Computed values

rhombohedral BiFeO₃; r2SCAN+U; shear modulus μ: 45 GPa; modulus of elasticity in tension: 118 GPa
BCaPd₂ (No. 180); DFT (r2SCAN); shear modulus μ: 34 GPa; modulus of elasticity in tension: 93 GPa